Computed values

With r2SCAN, we obtain for the (110) surface plane of AlN (aluminum nitride) (Fm-3m) (a half layer of AlN termination above AlN, from the bulk band edges) a conduction band minimum below the vacuum level of -0.3 eV. In experiments on AlN (phase not stated), the electron affinity is 1.9 eV (clean surface, approximate). With r2SCAN+rVV10, we obtain for the (111) surface plane of Ag3TaTe4 (silver tantalum telluride) (P-43m) (3 Ag termination above 4 Te, from the bulk band edges) a conduction band minimum below the vacuum level of 4.4 eV. With r2SCAN, we obtain for the (110) surface of Nd2US5 (Pnma) (ending in S over 2 S, from the bulk band edges) (remark: 4f levels left out) a conduction band minimum below the vacuum level of 4.5 eV. With HSE06, we obtain for the (001) surface of Nb2O5 (P1) (ending in 3 O over O, 3 O and 4 Nb, from the bulk band edges) a conduction band minimum below the vacuum level of 4.1 eV. In the lab, Nb2O5 (phase not stated) shows an electron affinity of 4.33 eV. With HSE06, we obtain for the (211) surface plane of YMoB4 (yttrium molybdenum boride) (Pbam) (YMoB4 termination above YMoB4, from the bulk band edges) a conduction band minimum below the vacuum level of 3.8 eV. Calculations on the (20-1) ordered Cd0.5Zn0.5Te0.5Se0.5 surface (Cc) (ZnTe termination above CdSe, from the bulk band edges) with r2SCAN+rVV10 yield a conduction band minimum below the vacuum level of 4.3 eV. Calculations on the (210) surface plane of RbMnCl3 (rubidium manganese chloride) (Pm-3m) (a half layer of RbCl termination above MnCl2, from the bulk band edges) with HSE06 yield a conduction band minimum below the vacuum level of 2.3 eV. Calculations on the (101) surface plane of Sc2MoO6 (scandium molybdenum oxide) (P42/mnm) (ScO termination above O, from the bulk band edges) with HSE06 yield a conduction band minimum below the vacuum level of 4.7 eV. Calculations on the (101) surface of AgZn2InS4 (I-42m) (ending in half a plane of Ag over S, from the bulk band edges) with HSE06 yield a conduction band minimum below the vacuum level of 4.3 eV. With r2SCAN+rVV10, we obtain for the (10-1) C6H6CuN8O4 surface (P21/c) (OH termination above N, from the bulk band edges) a conduction band minimum below the vacuum level of 4.2 eV. With HSE06, we obtain for the (103) Mn2Ba2OSe2F2 surface (I4/mmm) (a half layer of MnO termination above Se, from the bulk band edges) a conduction band minimum below the vacuum level of 1.8 eV. Calculations on the (110) Al2BaSi3O4N4 surface (Cmc21) (Ba termination above N, from the bulk band edges) with HSE06 yield a conduction band minimum below the vacuum level of 0.5 eV. With r2SCAN+rVV10, we obtain for the (100) surface plane of Sr2ScAlSe5 (strontium scandium aluminum selenide) (Cmc21) (a half layer of Sr2ScAlSe5 termination above Sr2ScAlSe5, from the bulk band edges) a conduction band minimum below the vacuum level of 3.3 eV. Calculations on the (102) surface plane of Hg3BeS4 (mercury beryllium sulfide) (I-42m) (S termination above Hg3BeS2, from the bulk band edges) with r2SCAN yield a conduction band minimum below the vacuum level of 5.2 eV. With r2SCAN+rVV10, we obtain for the (10-1) beta-Hg3K2Ge2S8 surface (2 S termination above 2 S and Ge, from the bulk band edges) a conduction band minimum below the vacuum level of 4.0 eV. With r2SCAN+U, we obtain for the (010) CoFeO5P surface (Pnma) (a half layer of Co termination above O, from the bulk band edges) a conduction band minimum below the vacuum level of 4.6 eV.